DFT results

Crystal; Symmetry; System; Theory; Remark; E_surf [J/m^2]
hexagonal RuAl6Si2 (10-10) surface; P-62m, no. 189; 5.8-Å-thick slab; PET-OMAD-S (machine-learned potential); -; 1.02
monoclinic CaTl2Br4 (100) surface; C2/m, no. 12; 12.2-Å-thick slab; LDA; doubtful: it includes the strain energy of another functional's geometry; 0.11
trigonal ordered AlP0.25As0.25Sb0.5 (11-20) surface; P3m1, no. 156; 10.3-Å-thick slab; HISS; doubtful: it includes the strain energy of another functional's geometry; 0.60
tetragonal Sr4PbSe5 (100) surface; I4/m, no. 87; 14.7-Å-thick slab; SevenNet-l3i5 (machine-learned potential); -; 0.43
CaMgCu; P-62m; (10-10) surface, 19.5 Å film; PBEsol; -; 0.85
tetragonal Cs2MgBr4 (100) surface; I4/mmm, no. 139; 13.4-Å-thick slab; PBEsol; -; 0.17
orthorhombic TiWSi (001) surface; Pnma, no. 62; 8.0-Å-thick slab; r2SCAN; -; 2.64
L12 TiIr3 (111) surface; -; 6.6-Å-thick slab; optB88-vdW; -; 2.77
tetragonal SrCu2Si2 (100) surface; I4/mmm, no. 139; 6.2-Å-thick slab; PET-OMat-S (machine-learned potential); -; 1.00
tetragonal LuAu4 (100) surface; I4/m, no. 87; 9.9-Å-thick slab; PET-MAD-S 1.6 (machine-learned potential); -; 1.34
rhombohedral ordered Mg0.4Hg0.2Zn0.4Se (11-20) surface; R3m, no. 160; 8.3-Å-thick slab; PET-OMat-S (machine-learned potential); -; 0.28
tetragonal ordered In0.6Ga0.4Sb (100) surface; I-4m2, no. 119; 6.7-Å-thick slab; PBEsol; -; 0.50